DFT results

r2SCAN+rVV10 run on NiMnSe4 [No. 10] finished: Fermi-level density of states = 0.31 per eV per atom
r²SCAN run on Mg2AgSn [No. 123], Mössbauer hyperfine parameters of 119Sn finished: δIS (Sn, rel. to CaSnO3 or SnO2) = 2.10 mm/s, nuclear quadrupole splitting of Sn = 0.80 mm/s, Vzz at the Sn nucleus = -9.67 ×10²¹ V/m², EFG asymmetry parameter η at the Sn site = 0.00